Task: estimate the r2SCAN meta-GGA result for SrSi4O9 (space group P321).
Answer: hole self-trapping energy 0.98 eV, depth of the self-trapped hole's level 2.86 eV and depth of the level of a hole self-trapped on O 2.86 eV

Q: What does r2SCAN meta-GGA give for SrB4O7 (space group Pmn21)?
A: The hole self-trapping energy is 1.01 eV and the depth of the self-trapped hole's level is 2.48 eV.

Task: estimate the r²SCAN+rVV10 result for CO2 (space group Cmce).
Answer: hole self-trapping energy 0.02 eV and depth of the self-trapped hole's level 0.73 eV

Q: What does r²SCAN+rVV10 give for Rb4NaVWO4F8 (space group Pmm2)?
A: The hole self-trapping energy is 1.13 eV and the depth of the self-trapped hole's level is 2.78 eV.

Q: What does r2SCAN meta-GGA give for Rb2HgH4 (space group P21/m)?
A: The hole self-trapping energy is 1.49 eV and the depth of the self-trapped hole's level is 3.54 eV.

Q: What does r2SCAN meta-GGA give for Ga2Ge2O7 (space group C2/c)?
A: The hole self-trapping energy is 1.02 eV and the depth of the self-trapped hole's level is 2.58 eV.

Q: What does r2SCAN meta-GGA give for CsOH (space group Cmc21)?
A: The hole self-trapping energy is 1.12 eV and the depth of the self-trapped hole's level is 3.12 eV.

Task: estimate the r2SCAN meta-GGA result for Zn2TiO4 (space group R-3).
Answer: hole self-trapping energy 0.36 eV and depth of the self-trapped hole's level 1.21 eV

Task: estimate the r2SCAN meta-GGA result for InPF6 (space group R-3).
Answer: hole self-trapping energy 1.90 eV and depth of the self-trapped hole's level 4.24 eV

Task: estimate the r2SCAN meta-GGA result for spinel ZnGa2O4 (space group Fd-3m).
Answer: hole self-trapping energy 0.20 eV and depth of the self-trapped hole's level 0.94 eV

Q: What does r²SCAN+rVV10 give for Cs6Ta5NbBrF35 (space group P1)?
A: The hole self-trapping energy is 1.60 eV and the depth of the self-trapped hole's level is 3.24 eV.

Task: estimate the r²SCAN+rVV10 result for NaSrAlH2F4 (space group P3).
Answer: hole self-trapping energy 1.03 eV and depth of the self-trapped hole's level 3.20 eV

Q: What does r2SCAN meta-GGA give for pyrite-type GeN2 (space group Pa-3) (remark: no self-trapped carrier was found)?
A: The hole self-trapping energy is 0.00 eV.

Q: What does r²SCAN+rVV10 give for Na21Sr2O(CN2)11(NH2) (space group P1)?
A: The hole self-trapping energy is 0.94 eV and the depth of the self-trapped hole's level is 2.20 eV.

Task: estimate the r²SCAN+rVV10 result for Cs2InAlF6 (space group Fm-3m).
Answer: hole self-trapping energy 1.81 eV and depth of the self-trapped hole's level 3.78 eV

Task: estimate the r²SCAN+rVV10 result for K2(SH)(SeH) (space group Pm).
Answer: hole self-trapping energy 0.51 eV and depth of the self-trapped hole's level 2.05 eV

Task: estimate the r²SCAN+rVV10 result for kyawthuite (BiSbO4) (space group C2/c).
Answer: hole self-trapping energy 0.41 eV and depth of the self-trapped hole's level 1.33 eV

Q: What does r²SCAN+rVV10 give for Ca5V3O13 (space group P-6)?
A: The hole self-trapping energy is 1.24 eV and the depth of the self-trapped hole's level is 2.32 eV.

Q: What does r2SCAN meta-GGA give for Zr2SnO6 (space group P42/mnm)?
A: The hole self-trapping energy is 0.32 eV and the depth of the self-trapped hole's level is 1.47 eV.

Q: What does r2SCAN meta-GGA give for MgZn3(NH2)4F4 (space group P1)?
A: The hole self-trapping energy is 1.26 eV and the depth of the self-trapped hole's level is 3.79 eV.

Task: estimate the r2SCAN meta-GGA result for AgB3O5 (space group Pna21).
Answer: hole self-trapping energy 0.54 eV and depth of the self-trapped hole's level 1.33 eV

Q: What does r²SCAN+rVV10 give for NaSi2N3 (space group Imm2)?
A: The hole self-trapping energy is 0.15 eV and the depth of the self-trapped hole's level is 0.95 eV.

Task: estimate the r²SCAN+rVV10 result for BeB12H12 (space group C2/m).
Answer: hole self-trapping energy 0.37 eV and depth of the self-trapped hole's level 1.01 eV

Task: estimate the r2SCAN meta-GGA result for B-Nb2O5 (space group C2/c).
Answer: hole self-trapping energy 0.43 eV and depth of the self-trapped hole's level 1.44 eV

Task: estimate the r2SCAN meta-GGA result for BiSc2SbO6 (space group R3).
Answer: hole self-trapping energy 0.71 eV and depth of the self-trapped hole's level 1.60 eV

Task: estimate the r2SCAN meta-GGA result for Ta2O5 (space group Fm-3m).
Answer: hole self-trapping energy 1.05 eV and depth of the self-trapped hole's level 2.41 eV

Q: What does r2SCAN meta-GGA give for La3SbO7 (space group Cmcm)?
A: The hole self-trapping energy is 0.58 eV and the depth of the self-trapped hole's level is 2.13 eV.

Task: estimate the r2SCAN meta-GGA result for Tl2AlF5 (space group P4/mmm).
Answer: hole self-trapping energy 1.25 eV, depth of the self-trapped hole's level 3.21 eV and hole hopping barrier 0.53 eV

Q: What does r2SCAN meta-GGA give for AlSiAsO6 (space group P42nm)?
A: The hole self-trapping energy is 0.03 eV and the depth of the self-trapped hole's level is 0.65 eV.

Q: What does r2SCAN meta-GGA give for Mg2Zn2Ta2O9 (space group P-3c1)?
A: The hole self-trapping energy is 0.46 eV and the depth of the self-trapped hole's level is 1.84 eV.

Task: estimate the r²SCAN+rVV10 result for Rb3Mg2BrCl6 (space group P4/mmm).
Answer: hole self-trapping energy 0.45 eV and depth of the self-trapped hole's level 2.13 eV

Q: What does r2SCAN meta-GGA give for SrO (space group P63/mmc)?
A: The hole self-trapping energy is 0.53 eV and the depth of the self-trapped hole's level is 1.68 eV.